compound	system	functional	remark	result
glassy As₂Se₃	one H2 molecule, diffusion bottleneck in a single cell, its center 2.39 Å from the closest atom of the guest-free glass, closest contact d(H–Se) = 2.46 Å	r²SCAN+rVV10	not checked against measurements; a learned potential made the glass; a lower path may be missing; the top is approximate, as no saddle converged	gas permeation barrier, taken as the maximum insertion energy along the easiest path through the glass with respect to the free gas 0.45 eV; bottleneck energy of the easiest diffusion path through the glass, relative to the most stable site 0.57 eV; zero-point energy correction to the permeation barrier 0.09 eV
amorphous GeSe2	one CH4 molecule, at one cell's bottleneck, in a ring of 10 Ge and 10 Se atoms, centred 2.56 Å from the nearest atom of the undisturbed glass, closest contact H to Se 2.61 Å	rev-vdW-DF2 on r²SCAN+rVV10 geometries	not checked against measurements; a learned potential made the glass	gas permeation barrier, taken as the maximum insertion energy along the easiest path through the glass with respect to the free gas 0.42 eV; bottleneck energy of the easiest diffusion path through the glass, relative to the most stable site 0.62 eV
glassy GeO₂	one NH3 molecule, at one cell's bottleneck, in a ring of 9 Ge and 9 O atoms, centred 2.01 Å from the nearest atom of the undisturbed glass, closest contact H to O 2.07 Å	rev-vdW-DF2 on r²SCAN+rVV10 geometries	not checked against measurements; a learned potential made the glass; a lower path may be missing	gas permeation barrier, taken as the maximum insertion energy along the easiest path through the glass with respect to the free gas 0.14 eV; bottleneck energy of the easiest diffusion path through the glass, relative to the most stable site 1.91 eV
borosilicate glass with four B to 15 Si (modelled as Si30B8O72)	one N2 molecule, at one cell's bottleneck, in a ring of 6 Si, 2 B and 8 O atoms, centred 1.99 Å from the nearest atom of the undisturbed glass, closest contact N to O 2.64 Å	PBE0-D3(BJ) on r²SCAN+rVV10 geometries	not checked against measurements; the glass is a bond-switching model	gas permeation barrier, taken as the maximum insertion energy along the easiest path through the glass with respect to the free gas 0.83 eV; bottleneck energy of the easiest diffusion path through the glass, relative to the most stable site 1.13 eV
amorphous TiO2	one N2 molecule, at one cell's bottleneck, in a ring of 5 Ti and 5 O atoms, centred 1.59 Å from the nearest atom of the undisturbed glass, closest contact N to O 2.25 Å	PBE0-D3(BJ) on r²SCAN+rVV10 geometries	not checked against measurements; a learned potential made the glass; bonds of the glass change	gas permeation barrier, taken as the maximum insertion energy along the easiest path through the glass with respect to the free gas 3.41 eV; bottleneck energy of the easiest diffusion path through the glass, relative to the most stable site 3.10 eV
amorphous SiO₂ structure of typical density obtained via bond-switching moves	one Cl2 molecule, at one cell's bottleneck, in a ring of 7 Si and 7 O atoms, centred 1.94 Å from the nearest atom of the undisturbed glass, closest contact Cl to O 2.66 Å	r²SCAN+rVV10	not checked against measurements; the glass is a bond-switching model	gas permeation barrier, taken as the maximum insertion energy along the easiest path through the glass with respect to the free gas 1.74 eV; bottleneck energy of the easiest diffusion path through the glass, relative to the most stable site 2.34 eV; zero-point energy correction to the permeation barrier 0.05 eV
glassy MgAl₂O₄	one Ne atom, at one cell's bottleneck, in a ring of 2 Al, 2 Mg and 4 O atoms, centred 1.86 Å from the nearest atom of the undisturbed glass, closest contact Ne to Al 2.13 Å	PBE0-D3(BJ) on r²SCAN+rVV10 geometries	not checked against measurements; a learned potential made the glass	gas permeation barrier, taken as the maximum insertion energy along the easiest path through the glass with respect to the free gas 2.43 eV; bottleneck energy of the easiest diffusion path through the glass, relative to the most stable site 2.26 eV
amorphous Y2O3	one triplet O2 molecule, at one cell's bottleneck, in a ring of 4 Y and 4 O atoms, centred 1.74 Å from the nearest atom of the undisturbed glass, closest contact O to O 2.08 Å	rev-vdW-DF2 on r²SCAN+rVV10 geometries	not checked against measurements; a learned potential made the glass; the search can miss sites where the gas takes an electron or reacts; for the intact gas, which may also react with the glass; the gas is partly an ion, which semilocal DFT favours; some of the gas's spin passes to the glass; the barrier is only a lower bound for its path	gas permeation barrier, taken as the maximum insertion energy along the easiest path through the glass with respect to the free gas 1.38 eV; bottleneck energy of the easiest diffusion path through the glass, relative to the most stable site 1.48 eV
glassy In₂O₃	one He atom, at one cell's bottleneck, in a ring of 5 In and 5 O atoms, centred 1.41 Å from the nearest atom of the undisturbed glass, closest contact He to O 2.04 Å	r²SCAN+rVV10	not checked against measurements; a learned potential made the glass; bonds of the glass change	gas permeation barrier, taken as the maximum insertion energy along the easiest path through the glass with respect to the free gas 1.77 eV; bottleneck energy of the easiest diffusion path through the glass, relative to the most stable site 1.33 eV; zero-point energy correction to the permeation barrier 0.07 eV
glassy GeS₂	one CO molecule	r²SCAN+rVV10	not checked against measurements; a learned potential made the glass; in some cells the barrier is only a lower bound for its path, or one of the path's saddles is unconfirmed, so the barrier may be too low	5-cell median of the bottleneck energy on the easiest permeation path through the glass, relative to the permeant in vacuum 0.47 eV; gas permeation activation barrier with zero-point vibrational energy (free gas to the highest point on the easiest path through the amorphous matrix, median for 5 cells) 0.50 eV; median diffusion activation energy E_D (5 cells, maximum along the most favourable pathway through the glass, measured from the most stable site) 0.73 eV; diffusion barrier including zero-point energy, from the lowest-energy site to the top of the easiest path through the glass (median over 5 cells) 0.74 eV
glassy HfAl₂O₅	one Ar atom, at one cell's bottleneck, in a ring of 4 Al, 2 Hf and 6 O atoms, centred 1.37 Å from the nearest atom of the undisturbed glass, closest contact Ar to Al 2.30 Å	r²SCAN on r²SCAN+rVV10 geometries	not checked against measurements; a learned potential made the glass; bonds of the glass change; the top is approximate, as no saddle converged	gas permeation barrier, taken as the maximum insertion energy along the easiest path through the glass with respect to the free gas 5.54 eV; bottleneck energy of the easiest diffusion path through the glass, relative to the most stable site 3.78 eV
glassy GeSe	one Ar atom, at one cell's bottleneck, in a ring of 10 Ge and 6 Se atoms, centred 2.32 Å from the nearest atom of the undisturbed glass, closest contact Ar to Se 2.97 Å	r²SCAN on r²SCAN+rVV10 geometries	not checked against measurements; a learned potential made the glass; the top is approximate, as no saddle converged	gas permeation barrier, taken as the maximum insertion energy along the easiest path through the glass with respect to the free gas 1.25 eV; bottleneck energy of the easiest diffusion path through the glass, relative to the most stable site 1.27 eV
glassy Sc₂O₃	one N2 molecule, at one cell's bottleneck, in a ring of 4 Sc and 4 O atoms, centred 1.6 Å from the nearest atom of the undisturbed glass, closest contact N to O 2.10 Å	r²SCAN on r²SCAN+rVV10 geometries	not checked against measurements; a learned potential made the glass; bonds of the glass change; for the intact gas, which may also react with the glass; a lower path may be missing	gas permeation barrier, taken as the maximum insertion energy along the easiest path through the glass with respect to the free gas 5.80 eV; bottleneck energy of the easiest diffusion path through the glass, relative to the most stable site 3.30 eV
glassy Nb₂O₅	one triplet O2 molecule	rev-vdW-DF2 on r²SCAN+rVV10 geometries	not checked against measurements; a learned potential made the glass; the search can miss sites where the gas takes an electron or reacts; in some cells what the saddle joins is unconfirmed, or the top is approximate, as no saddle converged, or a lower path may be missing	5-cell median of the bottleneck energy on the easiest permeation path through the glass, relative to the permeant in vacuum 1.55 eV
amorphous Na2Si2O5	one Ar atom	r²SCAN+rVV10	not checked against measurements; a learned potential made the glass	5-cell median of the bottleneck energy on the easiest permeation path through the glass, relative to the permeant in vacuum 1.65 eV; gas permeation activation barrier with zero-point vibrational energy (free gas to the highest point on the easiest path through the amorphous matrix, median for 5 cells) 1.68 eV; median diffusion activation energy E_D (5 cells, maximum along the most favourable pathway through the glass, measured from the most stable site) 1.58 eV; diffusion barrier including zero-point energy, from the lowest-energy site to the top of the easiest path through the glass (median over 5 cells) 1.58 eV
glassy Y₂Si₂O₇	one triplet O2 molecule, at the bottleneck of one simulation cell, centered 1.76 Å from the nearest atom of the unperturbed glass, shortest guest–host contact O···O 2.29 Å	rev-vdW-DF2 on r²SCAN+rVV10 geometries	not checked against measurements; a learned potential made the glass; the search can miss sites where the gas takes an electron or reacts; what the saddle joins is unconfirmed; the top is approximate, as no saddle converged	gas permeation barrier, taken as the maximum insertion energy along the easiest path through the glass with respect to the free gas 2.14 eV; bottleneck energy of the easiest diffusion path through the glass, relative to the most stable site 2.01 eV
glassy TiSi₂O₆	one triplet O2 molecule, at one cell's bottleneck, in a ring of 2 Ti, 4 Si and 6 O atoms, centred 1.97 Å from the nearest atom of the undisturbed glass, closest contact O to O 2.52 Å	r²SCAN+rVV10	not checked against measurements; a learned potential made the glass; the search can miss sites where the gas takes an electron or reacts	gas permeation barrier, taken as the maximum insertion energy along the easiest path through the glass with respect to the free gas 0.68 eV; bottleneck energy of the easiest diffusion path through the glass, relative to the most stable site 1.00 eV; zero-point energy correction to the permeation barrier 0.05 eV
amorphous SnO2	one H2 molecule, at one cell's bottleneck, in a ring of 4 Sn and 4 O atoms, centred 1.82 Å from the nearest atom of the undisturbed glass, closest contact H to O 1.87 Å	PBE0-D3(BJ) on r²SCAN+rVV10 geometries	not checked against measurements; a learned potential made the glass; bonds of the glass change; for the intact gas, which may also react with the glass	gas permeation barrier, taken as the maximum insertion energy along the easiest path through the glass with respect to the free gas 1.93 eV; bottleneck energy of the easiest diffusion path through the glass, relative to the most stable site 1.71 eV
glassy La₂Si₂O₇	one Ne atom, at one cell's bottleneck, in a ring of 2 La, 3 Si and 5 O atoms, centred 0.88 Å from the nearest atom of the undisturbed glass, closest contact Ne to Si 2.48 Å	PBE0-D3(BJ) on r²SCAN+rVV10 geometries	not checked against measurements; a learned potential made the glass; bonds of the glass change	gas permeation barrier, taken as the maximum insertion energy along the easiest path through the glass with respect to the free gas 1.40 eV; bottleneck energy of the easiest diffusion path through the glass, relative to the most stable site 1.39 eV
amorphous SiO_x network with stoichiometry x = 1.5 (represented by Si₄₄O₆₆)	one Ar atom, at one cell's bottleneck, in a ring of 7 Si and 5 O atoms, centred 2.28 Å from the nearest atom of the undisturbed glass, closest contact Ar to O 2.66 Å	r²SCAN+rVV10	not checked against measurements; the glass is a bond-switching model; the top is approximate, as no saddle converged	gas permeation barrier, taken as the maximum insertion energy along the easiest path through the glass with respect to the free gas 1.26 eV; bottleneck energy of the easiest diffusion path through the glass, relative to the most stable site 1.52 eV; zero-point energy correction to the permeation barrier 0.03 eV
Si₂₈B₆P₄O₇₅ model of BPSG with three B and two P for every 14 Si	one N2 molecule, at one cell's bottleneck, in a ring of 5 Si, 3 B, 2 P and 10 O atoms, centred 1.99 Å from the nearest atom of the undisturbed glass, closest contact N to B 2.56 Å	r²SCAN+rVV10	not checked against measurements; the glass is a bond-switching model	gas permeation barrier, taken as the maximum insertion energy along the easiest path through the glass with respect to the free gas 0.92 eV; bottleneck energy of the easiest diffusion path through the glass, relative to the most stable site 1.20 eV; zero-point energy correction to the permeation barrier 0.05 eV